| compound | space group | system | method | (0001) out-of-plane strain [%] |
|---|---|---|---|---|
| copper molybdenum chloride Cu2MoCl6 | R-3 | (0001) biaxial strain, ε = +1.5% | r2SCAN+D3(BJ) | -0.554 |
| GaBN2 | P3m1 | -2% biaxial strain in the (0001) plane | PBEsol | 0.635 |
| intermetallic Ni2PdSn2 | P3m1 | (0001) biaxial strain, ε = +1.5% | r2SCAN | -0.831 |
| SnSiTe3 | P-31m | -1.5% biaxial strain in the (0001) plane | r2SCAN+rVV10 | 1.328 |
| WSSe | P-6m2 | +0.5% biaxial strain in the (0001) plane | r2SCAN+D3(BJ) | -0.191 |
| molybdenum disulfide | P-6m2 | (0001) biaxial strain, ε = -1.5% | HSE06+D3 | 0.425 |
| Mg8SSe7 | P3m1 | -1.5% biaxial strain in the (0001) plane | HSE06 | 1.386 |
| ruthenium gallium chloride RuGaCl6 | R-3 | (0001) biaxial strain, ε = +1.5% | HSE06 | -1.001 |
| tin telluride Sn2Te3 | R-3m | (0001) biaxial strain, ε = -1.5% | rVV10 | 2.042 |
| hafnium nickel germanide HfNi6Ge6 | P6/mmm | (0001) biaxial strain, ε = +1.5% | r2SCAN | -0.761 |
| scandium tungsten oxide Sc6WO12 | R-3 | (0001) biaxial strain, ε = +1.2% | HSE06 | -0.837 |
| In2AlP2As | P3m1 | -0.8% biaxial strain in the (0001) plane | HSE06 | 0.436 |
| SnGeTe3 | P-31m | (0001) biaxial strain, ε = -3% | r2SCAN+rVV10 | 3.088 |
| Fe6BSi2 | P-62m | (0001) biaxial strain, ε = -1.5% | r2SCAN | 1.781 |
| BaGe7P12 | R-3 | +1% biaxial strain in the (0001) plane | r2SCAN | -0.475 |
| NaBaVF6 | P312 | +0.5% biaxial strain in the (0001) plane | HSE06 | -0.610 |
| intermetallic Zr3Ti3GaBi2 | P-62m | (0001) biaxial strain, ε = +1.6% | r2SCAN | -1.256 |
| Al3In2AsP4 | R3m | (0001) biaxial strain, ε = -1.6% | HSE06 | 0.876 |
| Ga8Te3Se5 | P3m1 | (0001) biaxial strain, ε = +4.5% | r2SCAN+D3(BJ) | -2.544 |
| ruthenium iridium oxide Ru2IrO6 | P-3m1 | (0001) biaxial strain, ε = +1.6% | r2SCAN | -1.316 |
| intermetallic ScHf2Fe9 | R-3m | (0001) biaxial strain, ε = +1.5% | PBEsol | -1.102 |
| germanium carbide | P3m1 | (0001) biaxial strain, ε = -2% | r2SCAN+rVV10 | 0.325 |
| uranium rhenium boride UReB3 | P6_3/mmc | (0001) biaxial strain, ε = +1.2% | r2SCAN | -0.575 |
| lanthanum copper oxide LaCuO3 | R-3c | (0001) biaxial strain, ε = +0.5% | r2SCAN | -0.420 |